Calculated properties

When La₃O₄ScSe₄ in C2, #5 is calculated with PBEsol (remark: doubtful: the cell and its end members may not have kept one structure), the formation energy referenced to the Cmce phases of ScSeO and LaSeO is 22.44 meV atom⁻¹.